Calculated properties

Within ωB97M-V//r2SCAN+rVV10, the reaction O-GeCl3* + Sb(SiMe3)3 → O-GeCl2(Sb(SiMe3)2)* + SiMe3Cl (ligand swap with a co-reactant; following O-H* + GeCl4 → O-GeCl3* + HCl; the grafted Ge is bonded to one O of the surface) on alpha-cristobalite SiO2 (101) surface, single silanol coverage 4.9 /nm² (1.63 nm² cell) (remark: not checked against measurements) is found to have an energy barrier measured from the adsorbed state of 0.48 eV, a ΔE‡ measured from the infinitely separated reactants of -0.38 eV, an activation energy of the reverse reaction starting from the adsorbed products of 1.70 eV and an E_a,overall incl. desorption (largest energy increase from any state to a later one) of 0.70 eV.
Within r2SCAN+rVV10, the etch step (*Ge)2(*GeH)GeCl + Cl(g) → (*Ge)2GeCl2 + *GeH• (Cl• breaking the Ge-Ge dimer bond) on germanium (100)-(2×1) with a single hydrogen on each dimer atom (1.28 nm² cell) (remark: this method missed its lab check on barriers; a barrierless path may exist; a lower path may exist; its electronic state is in doubt; semilocal DFT tends to lower or remove radicals' barriers; the etchant has already bound at the start; the saddle may be that of another motion) is found to have an activation barrier from the start of the path of 0.09 eV and an E_a,overall (largest rise from any state to a later one) of 0.09 eV.